First-principles data

When gamma TiAl (+3% (001) biaxial strain, out-of-plane dimension fixed) is calculated with r2SCAN, the resistivity times mean free path, ρλ (in the basal plane) is 8.742 10⁻¹⁶ Ω m², the resistivity times mean free path, ρλ (along c) is 10.93 10⁻¹⁶ Ω m² and the mean in-plane stress, positive in tension is 7.327 GPa.

We ran PBEsol on AlB2-type ScB₂ and found that its resistivity times mean free path, ρλ (in the basal plane) is 9.116 10⁻¹⁶ Ω m² and its resistivity times mean free path, ρλ (along c) is 10.95 10⁻¹⁶ Ω m².

When Hf₂TiC₃ (P3̄m1, no. 164) is calculated with r2SCAN, the resistivity times mean free path, ρλ (in the basal plane) is 26.61 10⁻¹⁶ Ω m², the resistivity times mean free path, ρλ (along c) is 24.84 10⁻¹⁶ Ω m², the Poisson's ratio (Hill average) is 0.196, the longitudinal speed of sound in a polycrystal is 6.921 km/s, the transverse speed of sound in a polycrystal is 4.255 km/s and the elastic Debye temperature is 615.4 K.

We ran PBEsol on Zr2CN (R-3m) and found that its resistivity times mean free path, ρλ (in the basal plane) is 10.45 10⁻¹⁶ Ω m² and its resistivity times mean free path, ρλ (along c) is 10.39 10⁻¹⁶ Ω m².